Simulation summary

[LDA] PbSnSe2Te (R3m), neutral lead on the tin site (Pb(Sn)), relative to the pure elements, supercell of 35 atoms (remark: doubtful: it includes the strain energy of another functional's geometry): defect formation energy = 0.09 eV
[WC] SnSiO4 (C2221), neutral oxygen monovacancy (V(O)) (site 2 of 2), relative to the pure elements, supercell of 24 atoms (remark: doubtful: it includes the strain energy of another functional's geometry): defect formation energy = 3.42 eV
[GGA-PBE] LaYTa2O8 (P2), neutral interstitial tantalum (Ta(i)), relative to the pure elements, supercell of 24 atoms (remark: doubtful: it includes the strain energy of another functional's geometry): defect formation energy = 5.33 eV
[LAK] Rh, neutral nitrogen in an interstitial position (N(i)), relative to the pure elements, supercell of 27 atoms (remark: doubtful: it includes the strain energy of another functional's geometry): defect formation energy = 2.61 eV
[MACE-MPA-0+D3(BJ) (machine-learned potential)] NbOI2 (P1), neutral Nb vacancy, 32-atom cell, from the pure elements: defect formation energy = 4.00 eV
[LDA] Mo4SSe7 (P3m1), neutral hydrogen in an interstitial position (H(i)), relative to the pure elements, supercell of 36 atoms (remark: doubtful: it includes the strain energy of another functional's geometry): defect formation energy = 0.85 eV
[revPBE] BaB6 (R-3m), neutral carbon in an interstitial position (C(i)), +3% biaxial (111) strain, 28-atom supercell, Ba-rich conditions (remark: doubtful: it includes the strain energy of another functional's geometry): defect formation energy = 3.51 eV
[PET-OMat-S (machine-learned potential)] GeSiO4 (I-4), neutral silicon monovacancy (V(Si)), relative to the pure elements, supercell of 30 atoms: defect formation energy = 12.11 eV
[PET-OMat-S (machine-learned potential)] Ti2TaVSi4 (Pmm2), neutral silicon on the titanium site (Si(Ti)) (next to 8 Si and 4 V), relative to the pure elements, supercell of 32 atoms: defect formation energy = 2.05 eV
[LAK] GaAlNP (R3m), neutral phosphorus monovacancy (V(P)), relative to the pure elements, supercell of 28 atoms (remark: doubtful: it includes the strain energy of another functional's geometry): defect formation energy = 2.45 eV
[SevenNet-0+D3(BJ) (machine-learned potential)] Hf3ZrO8 (P-42m), neutral oxygen monovacancy (V(O)) (10-fold site), relative to the pure elements, supercell of 24 atoms: defect formation energy = 6.67 eV
[PET-OMAD-S (machine-learned potential)] Cu2InGaTe4 (I-4), neutral interstitial indium (In(i)), relative to the pure elements, supercell of 32 atoms: defect formation energy = 1.23 eV
[GGA-PBEsol] TaNbSi2C4 (P3m1), neutral carbon monovacancy (V(C)) (next to 3 Si and 1 Ta), relative to the pure elements, supercell of 32 atoms: defect formation energy = 1.79 eV
[PET-OMat-S (machine-learned potential)] Zr2CN (P4/mmm), neutral C vacancy, 32-atom cell, from the pure elements: defect formation energy = 1.43 eV
[GGA-PBEsol] HfTi3O8 (Cm), neutral oxygen monovacancy (V(O)) (site 4 of 8), relative to the pure elements, supercell of 36 atoms: defect formation energy = 5.88 eV
[GGA-PBE] Cu2InGaS4 (I-4), neutral indium on the copper site (In(Cu)) (site 1 of 2), relative to the pure elements, supercell of 32 atoms: defect formation energy = 2.14 eV